DFT results

* isolated neutral Sc–Mn atom pair, lowest electronic state found, unrestricted calculation: scalar-relativistic CCSD(T) (remark: unlike r2SCAN's) Nα − Nβ at R = 1.3 Å 0.00